| compound | system | method | remark | result |
|---|---|---|---|---|
| Sn at the Σ11 symmetric tilt grain boundary of bcc Mo with boundary plane (332) and tilt axis [1-10] | one segregated atom for every 0.93 nm² of boundary | r²SCAN | not checked against measurements | surface segregation energy from a substitutional site in bulk Mo, solute at its most stable site on either fracture surface (negative if bound) -2.66 eV |
| Al at the coincidence interface of Mo(001) with TiN(001) | one solute atom per 0.79 nm², matched at 8:9 surface cells, rotated by 45°, TiN strained by -0.7% and -0.7% | r²SCAN | not checked against measurements; an idealized interface, with no sites tried inside the TiN | solute segregation energy to the free Mo fracture surface relative to a substitutional site in bulk Mo (negative if bound) -1.15 eV |